{"formula": "CoNi6N", "sg": "R-3", "case": "(21-31) surface", "xc": "DFT (r2SCAN)", "work function Φ [eV]": 5.2}
{"formula": "Ta5Nb4Cd3P6S6(0001)", "sg": "P-62m", "xc": "DFT (r2SCAN)", "work function Φ [eV]": 4.0}
{"formula": "SmTc2Si2(112)", "sg": "I4/mmm", "xc": "DFT (r2SCAN)", "work function Φ [eV]": 4.2}
{"formula": "YNbN2", "sg": "P63/mmc", "case": "(10-12) surface", "xc": "DFT (r2SCAN)", "work function Φ [eV]": 3.5}